Calculated properties

## Hg3PI3 in Pm
r2SCAN results
P-site bond length averaged over the 4 nearest neighbours: 2.458 Å